Calculations on an N atom (bonded to 2 H and C, and to Ru of the surface; donating an H bond to O) of intact adsorbed BuNH2 on Ru(0001), with a quarter layer of O in hcp hollows (2×2) (coverage 0.99 per nm²) with RPBE ΔSCF on r2SCAN+rVV10 geometries (remark: not checked against measurements) yield a core-level N 1s binding-energy shift (relative to N bonded to 2 H and C in gaseous BuNH2, after adding the adsorbate-free surface's work function) of -0.05 eV. With TASK, we obtain for an O vacancy with one extra N atom near the interface between (001)-oriented bixbyite In<sub>2</sub>O<sub>3</sub> and an amorphous Al<sub>2</sub>O<sub>3</sub> overlayer (1.9 Å into the amorphous Al2O3 from interface 1) (remark: one site in one model; the glass itself may hold the carrier; the same calculation in HSE06 missed its lab check) a +3/+2 transition level above the VBM of bixbyite In<sub>2</sub>O<sub>3</sub> of 0.57 eV and a 0/-1 transition level above the VBM of bixbyite In<sub>2</sub>O<sub>3</sub> of 2.29 eV.